With B3LYP-D4/C-PCM, we obtain for the first intermediate in the aqueous cleavage of the Ti-N bond of Ti(OH)3-NHTi(OH)3 (a cluster model of the oxidised surface of a nitride of Ti) by HF2⁻ (3 further explicit waters, etchant at 1 mol/L, a path on which the metal first binds the new group; at this point: with the bond whole and a new group other than water on the metal) a Ti–N_LG distance (LG: leaving group) of 2.135 Å, a new Ti–F bond length of 1.883 Å and an angle subtended at the central atom by the added group and the leaving group of 86 degrees.
With B3LYP-D4/C-PCM, we obtain for the first intermediate in the aqueous cleavage of the Ti-N bond of Ti(OH)3-NHTi(OH)3 (a cluster model of the oxidised surface of a nitride of Ti) by H2O2 (keeping its O-O bond) (3 further explicit waters, etchant at 1 mol/L, a path on which the metal first binds the new group; at this point: with the bond whole and a new group other than water on the metal) a Ti–N_LG distance (LG: leaving group) of 2.160 Å.
With B3LYP-D4/C-PCM, we obtain for the intermediate in the aqueous cleavage of the Ti-N bond of Ti(OH)3-NHTi(OH)3 (a cluster model of the oxidised surface of a nitride of Ti) by HF (3 further explicit waters, etchant at 1 mol/L, a path on which the metal first binds the new group; at this point: with the bond whole and a new group other than water on the metal) a Ti–N_LG distance (LG: leaving group) of 2.177 Å, a new Ti–F bond length of 1.874 Å and an angle subtended at the central atom by the added group and the leaving group of 84 degrees.
With ωB97X-D3(BJ), we obtain for the product complex of the gas-phase reaction Ti(N(CH3)2)4 + Si(NH2)4 → Ti(NHSi(NH2)3)(N(CH3)2)3 + HN(CH3)2 (singlet; second reactant: a molecular model of an amino group; surface modeled: silicon nitride) a r(Ti–N) of the scissile bond of 2.38 Å, a Mayer bond order of the reaction's scissile Ti–N bond of 0.30, a r(H–N) of the scissile bond of 2.78 Å, a Mayer bond order of the reaction's scissile H–N bond of 0.00, a d(Ti–N) for the bond formed by the reaction of 1.97 Å and a Ti-N MBO (bond formed on reaction) of 0.95.
Calculations on the third transition state in the aqueous cleavage of the Ti-N bond of Ti(OH)3-NHTi(OH)3 (a cluster model of the oxidised surface of a nitride of Ti) by HF2⁻ with NH4⁺ (3 further explicit waters, etchant at 1 mol/L, its parts already together, a path on which the metal first binds the new group; at this point: Ti-N breaks) with B3LYP-D4/C-PCM yield a Ti–N_LG distance (LG: leaving group) of 3.447 Å and a magnitude of the imaginary vibrational frequency of 54 cm^-1.
With B3LYP-D4/C-PCM, we obtain for the first transition state in the aqueous cleavage of the Ti-N bond of Ti(OH)3-NHTi(OH)3 (a cluster model of the oxidised surface of a nitride of Ti) by HF2⁻ with NH4⁺ (3 further explicit waters, etchant at 1 mol/L, its parts already together, a path on which the metal first binds the new group; at this point: Ti-F forms and H transfer) a Ti–N_LG distance (LG: leaving group) of 2.155 Å, a magnitude of the imaginary vibrational frequency of 458 cm^-1, an interatomic distance r(Ti-F) for the developing bond of 2.094 Å and an angle between the forming bond and the leaving-group bond of 83 degrees.
With ωB97X-D3(BJ), we obtain for gaseous Ti(NEtMe)2⁻ (doublet, anion of: bis(ethylmethylamido)titanium) a titanium–nitrogen distance (centre to ligand) of 1.963 Å and a N–Ti–N angle of 133 degrees.
Calculations on the first transition state in the aqueous cleavage of the Ti-N bond of Ti(OH)3-NHTi(OH)3 (a cluster model of the oxidised surface of a nitride of Ti) by HF (3 further explicit waters, etchant at 1 mol/L, a path on which the metal first binds the new group; at this point: Ti-F forms) with B3LYP-D4/C-PCM yield a Ti–N_LG distance (LG: leaving group) of 2.185 Å, a magnitude of the imaginary vibrational frequency of 178 cm^-1, an interatomic distance r(Ti-F) for the developing bond of 2.404 Å and an angle between the forming bond and the leaving-group bond of 91 degrees.
With ωB97X-D3(BJ), we obtain for gaseous Ti(NEt2)2⁻ (doublet, anion of: bis(diethylamido)titanium) a titanium–nitrogen distance (centre to ligand) of 1.970 Å and a N–Ti–N angle of 138 degrees.
Calculations on gaseous Ti(NEtMe)4 (name: tetrakis(ethylmethylamido)titanium) with ωB97X-D3(BJ) yield a titanium–nitrogen distance (centre to ligand) of 1.896 Å, a smallest N–Ti–N bond angle of 109 degrees and a maximum N-Ti-N angle of 110 degrees.
With B3LYP-D4/C-PCM, we obtain for the transition state in the aqueous cleavage of the Ti-N bond of Ti(NH2)3-NHTi(NH2)3 (a cluster model of a nitrogen-rich nitride of Ti) by HO2⁻ (keeping its O-O bond) (3 further explicit waters, etchant at 1 mol/L, direct path with no adduct; at this point: Ti-O forms and Ti-N breaks) a Ti–N_LG distance (LG: leaving group) of 2.826 Å, a magnitude of the imaginary vibrational frequency of 144 cm^-1, an interatomic distance r(Ti-O) for the developing bond of 1.980 Å and an angle between the forming bond and the leaving-group bond of 69 degrees.
Calculations on the intermediate in the aqueous cleavage of the Ti-N bond of Ti(OH)3-NHTi(OH)3 (a cluster model of the oxidised surface of a nitride of Ti) by HF with H3O⁺ (3 further explicit waters, etchant at 1 mol/L, its parts already together, a path on which the metal first binds the new group; at this point: with the bond whole and a new group other than water on the metal) with B3LYP-D4/C-PCM yield a Ti–N_LG distance (LG: leaving group) of 2.049 Å, a new Ti–F bond length of 1.839 Å and an angle subtended at the central atom by the added group and the leaving group of 89 degrees.
With ωB97X-D3(BJ), we obtain for the gas-phase reaction Ti(N(CH3)2)4 + cyclo[CH2SiH2CH2SiH2] → Ti(CH2SiH2CH2SiH2N(CH3)2)(N(CH3)2)3 (second reactant: a molecular model of a carbosilane ring of two Si; surface modeled: a low-k organosilicate) a length of the first reactant's titanium–nitrogen bond undergoing reaction of 1.90 Å, a BO_Mayer(Ti–N) of the reacting bond in reactant 1 of 0.96, a Ti partial charge in the first reactant (Hirshfeld scheme) of 0.51 e, a Si–C bond length (reacting bond, second reactant) of 1.89 Å, a MBO of the reacting Si–C bond in reactant 2 of 1.03 and a Hirshfeld partial charge on Si at the reaction site of the second reactant of 0.34 e.
Calculations on the second transition state in the aqueous cleavage of the Ti-N bond of Ti(OH)3-NHTi(OH)3 (a cluster model of the oxidised surface of a nitride of Ti) by HO2⁻ (keeping its O-O bond) (3 further explicit waters, etchant at 1 mol/L, a path on which the metal first binds the new group; at this point: 2 H transfers) with B3LYP-D4/C-PCM yield a Ti–N_LG distance (LG: leaving group) of 2.185 Å and a magnitude of the imaginary vibrational frequency of 625 cm^-1.
With B3LYP-D4/C-PCM, we obtain for the third transition state in the aqueous cleavage of the Ti-N bond of Ti(OH)3-NH2 (a cluster model of the oxidised surface of a nitride of Ti) by H2O2 (keeping its O-O bond) (3 further explicit waters, etchant at 1 mol/L, a path on which the metal first binds the new group; at this point: Ti-O forms and H transfer) a Ti–N_LG distance (LG: leaving group) of 2.236 Å, a magnitude of the imaginary vibrational frequency of 572 cm^-1, an interatomic distance r(Ti-O) for the developing bond of 2.002 Å and an angle between the forming bond and the leaving-group bond of 123 degrees.
Calculations on the first transition state in the aqueous cleavage of the Ti-N bond of Ti(OH)3-NH2 (a cluster model of the oxidised surface of a nitride of Ti) by F⁻ (3 further explicit waters, etchant at 1 mol/L, a path on which the metal first binds the new group; at this point: Ti-F forms) with B3LYP-D4/C-PCM yield a Ti–N_LG distance (LG: leaving group) of 2.239 Å, a magnitude of the imaginary vibrational frequency of 57 cm^-1, an interatomic distance r(Ti-F) for the developing bond of 2.600 Å and an angle between the forming bond and the leaving-group bond of 73 degrees.
With ωB97X-D3(BJ), we obtain for gaseous Ti(NEtMe) (name: (ethylmethylamido)titanium) (remark: a ground state's spin is unsure) a Ti–N distance of 1.930 Å.
Calculations on the transition state in the aqueous cleavage of the Ti-N bond of Ti(OOH)(OH)2-NHTi(OH)3 (a cluster model of titanium nitride in peroxide) by OH⁻ (3 further explicit waters, etchant at 1 mol/L, hydrolysis; at this point: Ti-N breaks) with B3LYP-D4/C-PCM yield a Ti–N_LG distance (LG: leaving group) of 3.026 Å and a magnitude of the imaginary vibrational frequency of 76 cm^-1.
With B3LYP-D4/C-PCM, we obtain for the first transition state in the aqueous cleavage of the Ti-N bond of Ti(OH)3-NHTi(OH)3 (a cluster model of the oxidised surface of a nitride of Ti) by F⁻ (3 further explicit waters, etchant at 1 mol/L, a path on which the metal first binds the new group; at this point: Ti-F forms) a Ti–N_LG distance (LG: leaving group) of 2.157 Å, a magnitude of the imaginary vibrational frequency of 187 cm^-1, an interatomic distance r(Ti-F) for the developing bond of 2.390 Å and an angle between the forming bond and the leaving-group bond of 93 degrees.
With B3LYP-D4/C-PCM, we obtain for the second transition state in the aqueous cleavage of the Ti-N bond of Ti(OH)3-NHTi(OH)3 (a cluster model of the oxidised surface of a nitride of Ti) by HF2⁻ with NH4⁺ (3 further explicit waters, etchant at 1 mol/L, its parts already together, a path on which the metal first binds the new group; at this point: Ti-F forms) a Ti–N_LG distance (LG: leaving group) of 2.117 Å, a magnitude of the imaginary vibrational frequency of 83 cm^-1, an interatomic distance r(Ti-F) for the developing bond of 3.091 Å and an angle between the forming bond and the leaving-group bond of 67 degrees.
With ωB97X-D3(BJ), we obtain for the product complex of the gas-phase protolysis Ti(N(CH3)2)4 + HCl → Ti(N(CH3)2)3Cl + HN(CH3)2 (singlet state) a r(Ti–N) of the scissile bond of 2.42 Å, a Mayer bond order of the reaction's scissile Ti–N bond of 0.27, a r(H–Cl) of the scissile bond of 2.90 Å, a Mayer bond order of the reaction's scissile H–Cl bond of 0.00, a d(Ti–Cl) for the bond formed by the reaction of 2.32 Å and a Ti-Cl MBO (bond formed on reaction) of 0.98.
Calculations on the gas-phase protolysis Ti(N(CH3)2)4 + HCOOH → Ti(N(CH3)2)3(HCOO) + HN(CH3)2 with ωB97X-D3(BJ) yield a length of the first reactant's titanium–nitrogen bond undergoing reaction of 1.90 Å, a BO_Mayer(Ti–N) of the reacting bond in reactant 1 of 0.96, a Ti partial charge in the first reactant (Hirshfeld scheme) of 0.51 e, a H–O bond length (reacting bond, second reactant) of 0.97 Å and a MBO of the reacting H–O bond in reactant 2 of 0.95.
With PBE0-D3(BJ), we obtain for gaseous Ti(N(CH3)2)3Cp a Ti-L bond length (L = N donor atom, central Ti) of 1.913 Å, a d_min(Ti-C), centre to ligand of 2.401 Å, a longest distance from the central Ti to a coordinated C of 2.427 Å, an intrinsic atomic orbital (IAO) charge on the central Ti of 1.30 e and a Bader atomic charge at the Ti centre of 2.04 e.
Calculations on the second transition state in the aqueous cleavage of the Ti-N bond of Ti(NH2)3-NHTi(NH2)3 (a cluster model of a nitrogen-rich nitride of Ti) by HF2⁻ (3 further explicit waters, etchant at 1 mol/L, a path on which the metal first binds the new group; at this point: Ti-N breaks) with B3LYP-D4/C-PCM yield a Ti–N_LG distance (LG: leaving group) of 3.327 Å and a magnitude of the imaginary vibrational frequency of 46 cm^-1.
Calculations on the second transition state in the aqueous cleavage of the Ti-N bond of Ti(OH)3-NH2 (a cluster model of the oxidised surface of a nitride of Ti) by HF2⁻ (3 further explicit waters, etchant at 1 mol/L, a path on which the metal first binds the new group; at this point: Ti-F forms) with B3LYP-D4/C-PCM yield a Ti–N_LG distance (LG: leaving group) of 2.178 Å, a magnitude of the imaginary vibrational frequency of 84 cm^-1, an interatomic distance r(Ti-F) for the developing bond of 3.044 Å and an angle between the forming bond and the leaving-group bond of 62 degrees.